Simulation summary

formula; symmetry; case; experiment; theory; remark; result
HfZrTi2O8; Pm; -; -; MACE-MPA-0+D3(BJ) (machine-learned potential); -; ΔEf -3.29 eV atom⁻¹
Ta6C2N; P312; -; -; MACE-MPA-0 (machine-learned potential); -; atomic volume 13.8 Å^3/atom
ZrTi4N5; Immm; (001) surface, 22.8-Å-thick slab; -; r2SCAN; -; DOS near EF (about ±0.2 eV) 0.439 states/eV per atom
SnSi2Ge3; P3m1; neutral Si-on-Ge antisite (next to 4 Si), 24-atom supercell, elemental reference states; -; PET-OMAD-S (machine-learned potential); -; defect formation energy 0.05 eV
Co2HfSi2; I4/mmm; -; -; SevenNet-l3i5 (machine-learned potential); -; atomic volume 13.4 Å^3/atom
HfZrGe2O8; I-4; neutral Zr-on-Ge antisite (site 1 of 2), 24-atom cell; -; PBE; -; "mean radial displacement of the defect's first coordination shell (positive outward) 0.186 Å; maximum host-atom displacement Δr_max 0.190 Å"
Co3ZnSi5; P3m1; neutral Co-on-Zn antisite, 36-atom cell, from the pure elements; -; PBE; -; defect formation energy -0.12 eV
W2Mo2Se3STe4; -; sheet; -; HSE06@PBE; doubtful; E_vac − E_CBM 3.89 eV
zinc-blende CdTe; -; (110) surface, 4.7-Å-thick slab; bulk CdTe (F-43m): band gap = 1.47 eV (direct); HSE06@PBE; -; calculated minimum direct energy gap 2.631 eV
NbMn; R-3m; -; -; PBE; -; calculated band gap Eg 0.00 eV
perovskite KMgF3; -; neutral Li interstitial, simulation box of 40 atoms; -; PBEsol; doubtful; "total spin magnetic moment of the cell 0.377 μ_B; largest atomic spin magnetic moment 0.005 μ_B"
ZnSnI6; -; nanosheet; -; PBE; -; IP 6.10 eV
Fe2Co6PdPtNi6; I4mm; -; -; EAM (force field); -; K0 175 GPa
GeSi3C3Sn; P3m1; neutral Sn-on-Ge antisite, 32-atom supercell, elemental reference states; -; LDA; doubtful; defect formation energy 1.37 eV
Sn3Si5; P-43m; -; -; PBEsol; -; unit cell dimension a 5.847 Å
GeSiN2O; Cc; (010) surface, 11.2 Å film; -; HSE06@PBE; -; E_vac − E_CBM 3.60 eV
InLiO; P4/mmm; (110) surface, 6.2 Å film; -; LDA; -; "average nearest-neighbor distance 2.077 Å; film thickness measured between the outermost atomic centers 4.510 Å; shortest interatomic distance d_min 1.926 Å"
rhombohedral BiFeO3; R3c; Mn substituting for Fe, 1 in 6; -; PBEsol; doubtful; calculated widest DOS gap near the Fermi level EF 0.458 eV
ZrTiSi2; Pmn21; -; -; SevenNet-l3i5 (machine-learned potential); -; atomic volume 16.5 Å^3/atom
GaAlAs2; Pmc21; neutral Al vacancy, simulation box of 32 atoms; -; PBE; -; "mean radial displacement of the defect's first coordination shell (positive outward) -0.238 Å; maximum host-atom displacement Δr_max 0.259 Å"
ZrTiSi4; Amm2; neutral Si vacancy (site 4 of 4), simulation box of 30 atoms; -; PBEsol; -; DOS near EF (about ±0.4 eV) 0.302 states/eV per atom
alpha-PbO2-type SnO2; -; (010) surface, 11.7-Å-thick slab; -; PBE; -; surface energy γ 1.31 J/m2
MnS2; Pa-3; (001) surface, 10.9 Å film; -; PBEsol; -; magnetic moment 0.63 μB per atom
Hf2ZrSnO8; I-42m; -; -; PBE+D3(BJ); -; ΔEf -3.01 eV atom⁻¹